First-principles data

Q: What does PBEsol at r²SCAN's lattice give for a complex of N substituting for O and the Al vacancy in θ-Al2O3 (defect charge +3, O site with coordination number 3, local symmetry Cs)?
A: The mean N–O distance (defect N to 3 O neighbours) is 1.339 Å.